Simulation summary

wurtzite-derived Mg2SbN3 (Cmc21) | r²SCAN | formation energy from the elements -0.53 eV per atom
TiNiAs (Pnma) | r²SCAN | formation energy from the elements -0.83 eV per atom
DyAl (Pm-3m) | r²SCAN | formation energy from the elements -0.45 eV per atom
Sn5Se7 (C2/m) | r²SCAN+rVV10 | formation energy from the elements -0.43 eV per atom